Ti4MnPd3 (space group P4/mmm, #123)
functional: DFT (r2SCAN)
DOS at EF: 0.73 per eV per atom

Sr3Cu6Ga5 (space group Immm)
functional: DFT (r2SCAN)
average Sr Bader charge: 1.33 e
average Cu Bader charge: -0.38 e
average Ga Bader charge: -0.34 e

Mn4O7 (space group P-1, #2)
functional: r2SCAN+U
C45: -14.1 GPa
C46: -1.7 GPa
C56: -7.7 GPa

IrPdZn5 (space group P4/mmm, #123)
functional: DFT (r2SCAN)
L*: 80
colour parameter a*: 1
b* value: 5
CIELAB chroma C*: 5

KGaTe2 (space group C2/c, #15)
functional: r2SCAN+rVV10
electron mass 8° off the a-axis: 0.31 mₑ
electron effective mass along [010]: 0.32 mₑ
electron mass 8° off the ab-plane normal: 1.6 mₑ

Tl2PdF4 (space group C2/m, #12)
functional: r2SCAN shifted to the HSE06 gap
long-wavelength refractive index: 1.87
ε_inf: 3.50
589 nm refractive index: 1.92
birefringence in the long-wavelength limit: 0.087
birefringence (λ = 589 nm): 0.099
V-number: 24

RbK2VBr6 (space group R3, #146)
functional: r2SCAN+U+rVV10
cell volume per atom: 34.9 Å³ per atom

EuCo9Si2 (space group I4_1/amd, #141)
functional: DFT (r2SCAN)
formation energy: -0.14 eV/atom

HNO3 (space group P21/c)
functional: hybrid DFT (HSE06)
calculated band-gap energy: 5.95 eV

LaIrIn (space group C2/m, #12)
functional: DFT (r2SCAN)
ρλ product along the least favorable axis: 38.9 ×10⁻¹⁶ Ω m²

Y5Cu2Te (space group I4/mcm)
functional: DFT (r2SCAN)
bulk elastic modulus: 60 GPa

Ti2TaB4 (space group Immm, #71)
functional: DFT (r2SCAN)
number of 3d electrons per titanium atom in filled states: 2.9
DOS-weighted average of E − EF over occupied Ti 3d states: -2.00 eV
number of 5d electrons per tantalum atom in filled states: 3.9
DOS-weighted average of E − EF over occupied Ta 5d states: -4.21 eV
number of 2p electrons per boron atom in filled states: 2.6
DOS-weighted average of E − EF over occupied B 2p states: -4.72 eV